Simulation summary

compound  space group  system  functional  remark  result
monoclinic Pt3SSe2Te3  No. 8  2D slab, thickness 1 layer  rVV10  -  cleavage energy E_cl 0.63 J m-2
monoclinic Sc4SbBi3  No. 13  (110) surface plane, thickness t = 10.6 Å  PET-MAD-S 1.6 (machine-learned potential)  -  E_surf 0.78 J m-2
rhombohedral BaSrTl2I6  No. 146  -  LDA  -  computed E_g 3.05 eV
monoclinic MgZr3Pt2PdIn2  No. 8  Zr_i^{0} defect, vs. pure elements, 27 atoms/cell  PET-OMat-S (machine-learned potential)  doubtful  E_f 3.24 eV
CoPbO6At  P312  (11-20) surface, 5.2 Å film  PBEsol  -  ionisation energy 5.53 eV
1T-silicon ditelluride  -  Bi_Te defect, on 1 of 36 sublattice sites  optB88-vdW  doubtful: it includes the strain energy of another functional's geometry  ΔE_sub 0.54 eV
orthorhombic LuCuO3  No. 62  (100) surface plane, thickness t = 9.1 Å  PBEsol  -  ionisation energy 5.98 eV
CsPdCl3  Ibam  (110) surface, 8.3 Å film  HSE06  -  ionisation energy 6.74 eV
rhombohedral lutetium oxybromide  No. 166  -  optB88-vdW  doubtful: the cell isn't fully relaxed  hole eff. mass (directional harmonic avg.) 1.690 m_0
Mg2ScSn3  Cmmm  (010) surface, 14.3 Å film  r2SCAN+D3(BJ)-ATM  -  work function 3.79 eV
RhAsTe  P213  -  BEEF-vdW  -  E_f -0.44 eV/atom
tetragonal Sr2Pt4NiGa3  No. 115  Ni_i^{0} defect, supercell of 30 atoms  N12  -  DOS within ~0.4 eV of E_F 0.548 states/eV per atom
rhombohedral NaInSe2  No. 166  (11-20) surface plane, thickness t = 6.0 Å  r²SCAN  -  E_surf 0.50 J m-2
monoclinic Mg2HfO4  No. 12  (100) surface plane, thickness t = 15.8 Å  PBEsol  -  ionisation energy 6.32 eV
orthorhombic IrGaS  No. 31  -  HSE06  -  computed largest eigenvalue gap in the neighborhood of the Fermi level 1.263 eV; computed electronic gap between occupied and empty levels 1.263 eV
monoclinic Ta2Mo4C3  No. 12  V_C^{0} defect (next to 2 Mo and 4 Ta), vs. pure elements, 27 atoms/cell  r²SCAN  -  E_f 2.21 eV
tetragonal vanadium(III) oxyfluoride  No. 92  (001) surface plane, thickness t = 6.1 Å  HSE12  -  net magnetization 0.67 μ_B/atom
tetragonal V5RhPt4  No. 123  -  PBEsol  -  DOS within ~0.2 eV of E_F 0.775 states/eV per atom; Hill shear modulus 148.2 GPa; Young's modulus (Voigt–Reuss–Hill average) 375.4 GPa; c11 560.6 GPa; c12 83.77 GPa; c13 168.6 GPa
tetragonal B3As2Sb  No. 119  Se_As defect, on 1 of 10 sublattice sites  MACE-MPA-0 (machine-learned potential)  -  ΔE_sub 0.36 eV
RbKZnGe  Amm2  -  PBEsol  -  E_f -0.10 eV/atom
monoclinic Sr2AgAl  No. 11  (010) surface plane, thickness t = 11.6 Å  LDA  -  work function 2.95 eV
tetragonal BaCa  No. 129  (100) surface plane, thickness t = 11.7 Å  PBEsol  -  work function 2.55 eV
tetragonal Zr4Ag3  No. 139  (100) surface plane, thickness t = 5.0 Å  HSE06  -  computed E_g 0.00 eV
tetragonal Ti2MoAu  No. 123  -  PBEsol  -  mean atomic volume 15.8 Å^3/atom
tetragonal Nb2TiMoC4  No. 119  -  r²SCAN  -  unit-cell parameter a 4.416 Å; lattice parameter c 8.809 Å
monoclinic WMo3P6As2  No. 8  As_Mo^{0} defect (site 3 of 3), supercell of 36 atoms  r²SCAN  -  avg. 1NN radial relaxation around the defect (+ outward, − inward) 0.107 Å; max. displacement of host atoms 0.220 Å
triclinic KHSe3  No. 2  (001) surface plane, thickness t = 6.3 Å  HSE06  -  ionisation energy 5.62 eV
LuCd  -  (110)-oriented slab, thickness ≈ 13 Å, Pd substituted for the outermost Cd  WC  -  computed E_g 0.00 eV
hexagonal niobium diselenide  No. 194  Si_Se defect (site 2 of 2), on 1 of 32 sublattice sites  optB88-vdW  -  DOS within ~0.4 eV of E_F 0.581 states/eV per atom
monoclinic Ge7Si3C4  No. 8  Ge_i^{0} defect, supercell of 42 atoms  r²SCAN  -  max. displacement of host atoms 2.033 Å
cubic Cs2ThBr6  No. 225  -  r²SCAN  -  computed E_g 4.49 eV
orthorhombic thallium manganese chloride  No. 62  (010) surface plane, thickness t = 3.8 Å  PBEsol  -  net magnetization 1.00 μ_B/atom